Calculated properties

Calculations on hexagonal InFeO3 [P63/mmc] (at 9 GPa) with HSE06 (remark: not the ground state) yield a net moment of 1.00 μB/atom.

Calculations on CaMn2Bi2 intermetallic [#11] with PBEsol+SOC (remark: not the ground state) yield a net moment of 1.35 μB/atom.

With optB86b-vdW+U, we obtain for the manganese nickel palladium oxide MnNiPdO6 [#149] a net moment of 0.33 μB/atom.

With PBEsol, we obtain for EuCu2Sn2 [C2/m] a net moment of 1.36 μB/atom.

Calculations on the vanadium hafnium sulfide VHfS4 [#187] with r²SCAN+rVV10 yield a net moment of 0.17 μB/atom.

Calculations on FeAu intermetallic [#129] with OFR2 yield a net moment of 1.35 μB/atom.

With LDA, we obtain for L12 FePt3 [#221] (remark: not the ground state) a net moment of 1.03 μB/atom. Experiment gives FePt3 (disordered, Fm-3m) a saturation moment per atom of 1 μB (disordered by plastic deformation, 24.9 at.% Fe).

Calculations on CrZnAl2 intermetallic [#119] (lattice fixed to that of WZnAl2) with WC yield a net moment of 0.00 μB/atom.

Calculations on MnRuNiAl intermetallic [#216] (uniaxial strain ε = +0.75% along [001]) with HSE06 yield a net moment of 1.13 μB/atom.

With PBEsol, we obtain for MnGa4 [Im-3m] (-1% biaxial strain in the (001) plane) a net moment of 0.00 μB/atom.

Calculations on ZrCuSiAs-type CeCuOSe (lattice fixed to that of CeCuOTe) with PBEsol+SOC yield a net moment of 0.23 μB/atom.

Calculations on VMnIrNi intermetallic [#47] (uniaxial strain ε = -1% along [100]) with PBEsol+SOC (remark: doubtful) yield a net moment of 0.44 μB/atom.

With TM, we obtain for Ba2MnZn2As2O2 [#139] ((001) plane strained biaxially by -0.5%) a net moment of 0.54 μB/atom.

Calculations on the europium manganese phosphide EuMn2P2 [#164] (lattice fixed to that of EuMn2As2) with PBEsol yield a net moment of 2.22 μB/atom.

Calculations on RhCo3Zn4 intermetallic [#123] with PBEsol+SOC yield a net moment of 0.28 μB/atom.

Calculations on MnPb4 intermetallic [#229] with PBEsol+SOC yield a net moment of 0.74 μB/atom.